First-principles data

| compound | case | functional | remark | IR intensity per cell with the field normal to the surface [km/mol] |
|---|---|---|---|---|
| Si(001)-(2×1) slab with the remaining surface sites passivated by hydrogen | band of the Si-C stretch of CH3 bonded to Si (one mode per cell) at the reacting site after the step SiH3CH3(g) → SiH3* + CH3* (at the two atoms of one dimer (bare Si and bare Si)), in-plane cell area of 2.4 nm² | rev-vdW-DF2 | not checked against measurements; the product may have lower forms | 3.4 |
| (101) surface of α-cristobalite SiO2 with 4.9 Q³ silanols/nm² | band of the skeletal bend at Si bonded to two C, N and O (mixed with the Si-N stretch of N bonded to two C and Si; skeletal bend at N bonded to two C and Si; one mode per cell) at the reacting site after the step O-H* + SiMe3(NC4H8) → O-SiMe2(NC4H8)* + CH4, in-plane cell area of 1.6 nm² | r²SCAN+rVV10 | not checked against measurements; the product may have lower forms; less sure, as it couples to atoms that were held | 13 |